First-principles data

Formula	Space group	Case	Method	Remark	Result
Nb-Ni-Sn compound NbNiSn	#216	at a pressure of 1.5 GPa	HSE	-	density of states within about 0.2 eV of the Fermi level 0.728 states/eV per atom; mean Fermi velocity 3.580 10⁵ m/s
vanadium molybdenum nitride (V4Mo2N3)	#5	-	HSE	without LO-TO splitting	highest zone-center phonon 695 cm-1
Ti-Ir-Ni-Al compound Ti3Ir2NiAl3	#189	under biaxial strain of +3% in the (0001) plane	HSE	-	density of states within about 0.2 eV of the Fermi level 0.149 states/eV per atom; energy relative to the unstrained cell 30.27 meV/atom; mean in-plane stress, positive in tension 10.41 GPa
LaV2Si2C	#123	-	HSE	-	formation energy -0.7 eV/atom
Ba-Sr-Zn compound BaSr2Zn	#139	-	optB86b-vdW	-	density of states within about 0.2 eV of the Fermi level 0.996 states/eV per atom
Ga5AlN2P4	#156	under biaxial strain of +0.8% in the (11-20) plane	PET-OMat-S+D3(BJ) (machine-learned potential)	-	volume 17 Å³/atom
GeSi5C2	#25	uniaxial ε_[100] = +3.6%, ε⊥ = 0	r²SCAN	-	density of states within about 0.2 eV of the Fermi level 0.041 states/eV per atom; energy relative to the unstrained cell 15.14 meV/atom; uniaxial stress, positive in tension 8.702 GPa
cesium cadmium phosphide (CsCdP)	#194	-	PET-OMAD-S (machine-learned potential)	-	bulk modulus 26 GPa
Mg2SiSe4	#121	-	MS-PBEl	-	theoretical smallest direct gap 3.519 eV
MgBe2ZnSe3S	Cm	-	mBEEF	-	electron effective mass 0.29 m_e
Li4CuNBrCl	#44	+1% biaxial strain parallel to (010), zero out-of-plane strain	GW (G0W0@r2SCAN)	-	theoretical smallest direct gap 2.228 eV
GaGeP	#156	[0001], [11-20] shear strain component = +4.5%	Hartree-Fock+SOC	-	energy relative to the unstrained cell 8.601 meV/atom; shear stress 2.762 GPa
CdSc2O	R3m	-	HSE	-	theoretical band gap 0.0 eV
Ba-Sr-Mg compound BaSrMg	#74	-	LAK	-	volume 49 Å³/atom
Ta2Ru	Fmmm	-	GGA-PBEsol	-	theoretical band gap 0.0 eV
cesium silver titanium telluride (Cs2Ag2TiTe4)	#21	-	DD-RSH-CAM	-	theoretical smallest direct gap 2.588 eV
Ga4P3As	P-43m	-	r2SCAN+SOC	-	theoretical smallest direct gap 1.518 eV
Y3AlN	Pm-3m	-	GGA-PBEsol	-	bulk modulus 95 GPa
ZrHf2SSe5	#156	cell parameters taken from ZrPt2SSe5	r2SCAN+D3(BJ)	without LO-TO splitting	highest zone-center phonon 322 cm-1
Hf-Mo-Pd compound Hf4MoPd	#123	-	vdW-DF3-opt1	doubtful: it includes the strain energy of another functional's geometry	formation energy -0.3 eV/atom
silver lead antimonide (AgPbSb)	#216	-	r²SCAN	-	longitudinal speed of sound in a polycrystal 2.989 km/s; transverse speed of sound in a polycrystal 1.293 km/s; elastic Debye temperature 144.0 K
francium cesium indium sulfide (FrCsIn2S4)	#5	-	r²SCAN	-	density 4.132 g/cm³; mean distance to the nearest neighbour 2.785 Å; lattice constant b 12.18 Å; lattice constant c 6.454 Å; β of the conventional cell 115.9 °; mean distance from Fr to its 6 nearest neighbours 3.755 Å
indium aluminum antimonide (InAl3Sb4)	#121	-	GGA-PBEsol	-	lowest optical phonon at the zone centre (negative if imaginary) 52.33 cm⁻¹; mean lattice thermal conductivity at 300 K 16.30 W/(m K); lattice thermal conductivity across the c axis at 300 K 16.88 W/(m K); lattice thermal conductivity along the c axis at 300 K 15.14 W/(m K); mean lattice thermal conductivity at 300 K with a single isotope of each element 16.43 W/(m K)
Hg2AsI2	#2	at a pressure of 2 GPa	M05	-	theoretical smallest direct gap 3.011 eV